Compound & Symmetry & System & Theory & Remark & Result \\
\hline
CoAl & P2$_{1}$3, no. 198 & +3% isotropic strain within the (111) plane & PBEsol & - & electronic density of states near the Fermi level (within about 0.2 eV) 0.870 states/eV per atom; average in-plane stress (σ$_{xx}$ + σ$_{yy}$)/2 (tensile > 0) 8.154 GPa \\
FeCoSi$_{4}$ & R$\bar{3}$m, no. 166 & - & PBEsol & - & unit cell dimension a 3.780 Å; lattice parameter c 18.49 Å; density 4.945 g/cm3; avg. NN distance r$_{NN}$ 2.312 Å; shortest Si–X distance (X in the first shell) 2.312 Å; longest Si–neighbour distance in the first coordination sphere 2.318 Å \\
In$_{3}$Ga$_{3}$Al$_{2}$N$_{8}$ & Cm, no. 8 & - & PBE & - & average volume per atom 13.0 Å³/atom \\
Ir$_{2}$Cu & P4/mmm, no. 123 & - & PET-OMat-S (machine-learned potential) & - & frequency of the lowest Γ-point optical mode (negative values denote imaginary frequencies) -75.58 cm^-1 \\
Hf$_{2}$TiN$_{3}$ & Immm, no. 71 & - & PBE & - & electronic density of states near the Fermi level (within about 0.2 eV) 0.387 states/eV per atom \\
Ge$_{2}$Bi$_{2}$Te$_{5}$ & Cm, no. 8 & +2% isotropic strain within the (100) plane & PBEsol & - & total energy per atom referenced to zero strain 7.255 meV atom⁻¹; average in-plane stress (σ$_{xx}$ + σ$_{yy}$)/2 (tensile > 0) 1.689 GPa \\
HfTa$_{3}$C$_{4}$ & C2/m, no. 12 & - & revPBE & doubtful: it includes the strain energy of another functional's geometry & enthalpy of formation -0.75 eV atom⁻¹ \\
RbYOS & Pmm2, no. 25 & - & r2SCAN & - & computed direct gap E$_{g}$,dir 1.813 eV \\